Computed values

hafnium zirconate (Pc), tantalum–aluminum complex (TaHf–AlZr), polar orthorhombic phase, Hf and Zr in alternate (001) planes, charge +1, spin 1/2, about C1 symmetry, nucleus: Ta with 7 O at 1.93 to 2.22 Å, part of the defect, 3.25 Å from the atom with the most spin; HSE06 (remark: transition-metal guests' couplings missed their lab check; a lower, rearranged state exists; the PAW potential made test molecules' isotropic parts too large; the isotropic part lacks core polarization; in a test radical the isotropic part was over 25% off the all-electron value); smallest-magnitude principal value of the ¹⁸¹Ta hyperfine coupling tensor -4.07 MHz; A(¹⁸¹Ta) principal component (intermediate in magnitude) -4.90 MHz; largest-magnitude principal value of A(¹⁸¹Ta) -5.13 MHz